Simulation summary

Calculations on BiNTe2U2 [P-4m2] with SOGGA (remark: doubtful: it includes the strain energy of another functional's geometry) yield a formation energy of 0.12 eV/atom. Calculations on C26H8Cl2F14N2O4 [P-1] with rVV10 yield a calculated direct gap E_g,dir of 1.779 eV. Calculations on S4Sn3Te2 [P3m1] (on the lattice of Zr3S4Te2) with v2-sregTM yield a DOS near E_F (about ±0.2 eV) of 0.249 states/eV per atom. With rSCAN, we obtain for 2H-CuAlO2 [P63/mmc] a calculated direct gap E_g,dir of 3.049 eV. With MS0, we obtain for CMn2 [P-3m1] a DOS near E_F (about ±0.2 eV) of 0.635 states/eV per atom, an average band velocity magnitude at E_F of 3.291 10⁵ m/s, a spin polarisation near the Fermi level of -23.67 % and a highest spin magnetic moment among all atomic sites of 2.636 Bohr magnetons. Calculations on the strontium magnesium telluride Sr2MgTe3 [P-3m1] with HSE06+BSE yield an index of refraction at 589 nm (excitons included) of 2.954. Calculations on the Ta-Ti-Pt compound TaTi5Pt2 [P-4m2] with GGA-PBEsol yield a lowest zone-centre optic mode frequency (negative when imaginary) of 113.4 1/cm. Calculations on the scandium chromium aluminum oxide ScCr2AlO6 [R3] (+1.6% uniaxial strain along [0001]) with M06 yield a highest spin magnetic moment among all atomic sites of 3.006 Bohr magnetons. With HSE, we obtain for Al5As7Ga3P [R3m] a lattice parameter along the a axis of 3.995 angstrom, a unit-cell parameter c of 78.27 angstrom, a ρ_calc of 4.142 g cm⁻³, a mean NN distance of 2.439 angstrom, a distance from gallium to the closest atom in its first coordination shell of 2.375 angstrom and a first-shell Ga bond distance (max.) of 2.460 angstrom. Calculations on C3H20N4S10 [Fmm2] (at 1 GPa) with r2SCAN+D3(BJ) yield a V/N of 12.6 Å^3/atom. Calculations on Ru2Nb2C3 [C2/m] (+2% biaxial strain in the (010) plane) with optB86b-vdW yield a calculated band gap E_g of 0.00 eV. Calculations on the lead magnesium zinc telluride PbMgZn2Te4 [P3m1] with HSE yield a V/N of 34.0 Å^3/atom. Calculations on the copper tin fluoride CuSnF6 [P-31c] with r²SCAN yield a calculated band gap E_g of 0.00 eV. Calculations on Lu3PdNi2 [P4/mmm] (-2% biaxial strain in the (100) plane) with WC yield a calculated band gap E_g of 0.00 eV. With HSE, we obtain for As7B3Ga4 [R3m] a lattice parameter along the a axis of 3.737 angstrom, a unit-cell parameter c of 65.10 angstrom, a ρ_calc of 5.288 g cm⁻³, a mean NN distance of 2.211 angstrom, a distance from arsenic to the closest atom in its first coordination shell of 2.067 angstrom and a first-shell As bond distance (max.) of 2.447 angstrom. Calculations on Ca2MgO3 [P-3m1] with GGA-PBEsol yield a V/N of 12.2 Å^3/atom. With rVV10, we obtain for the Fe-Co-Mn compound FeCo4Mn [P6/mmm] a V/N of 11.7 Å^3/atom. With LDA, we obtain for Zr2VAl3 [R-3m] (spins alternating (0001) planes) a DOS near E_F (about ±0.4 eV) of 0.805 states/eV per atom and a highest spin magnetic moment among all atomic sites of 1.527 Bohr magnetons. Calculations on the Ir-Zn-Ga compound Ir2ZnGa [Fm-3m] with LDA yield a V/N of 13.3 Å^3/atom. With r²SCAN, we obtain for SBN50 [P2/m] (+2.4% biaxial strain in the (100) plane, other dimensions held) a calculated direct gap E_g,dir of 3.475 eV. In the lab, unstrained Ba0.5Sr0.5Nb2O6 (alloy, P4bm) shows a smallest direct gap of 4.4 eV (photoelectrolysis quantum efficiency). With HSE, we obtain for Br2Cl4Rb2Se [I4/mmm] (on the lattice of Rb2SCl4Br2) a calculated band gap E_g of 2.82 eV. Calculations on the Mn-Ir compound MnIr3 [Cmcm] with vdW-DF2 yield a calculated band gap E_g of 0.00 eV. With HSE, we obtain for MgCd2Zn4Te7 [R3m] (+1.5% biaxial strain in the (0001) plane) a calculated direct gap E_g,dir of 1.744 eV. With TASK, we obtain for perovskite zinc metagermanate [Pnma] an onset of the high-absorption region (α ≥ 10/μm) of 5.149 eV, a spectral reflectance at 589 nm of 9.975 %, a n(589 nm) of 1.923, a k at 589 nm of 0.000, a n(193 nm) of 2.148 and a k at 193 nm of 0.280.